Computed values

compound, space group, case, theory, remark, "distance from the Ta atom to its nearest neighbour, Te (charge +2) [Å]", displacement of the Ta atom from the lattice site (charge +2) [Å], "distance from the Ta atom to its nearest neighbour, As (charge 0) [Å]", displacement of the Ta atom from the lattice site (charge 0) [Å], "distance from the Ta atom to its nearest neighbour, As (charge -3) [Å]", displacement of the Ta atom from the lattice site (charge -3) [Å]
α-As2Te3, C2/m, "Ta on As's site, on the 4i site with 6 Te neighbours at a mean 2.87 Å", DD-RSH-CAM, this charge state isn't settled, 2.63, 0.06, 2.70, 0.58, 2.59, 0.68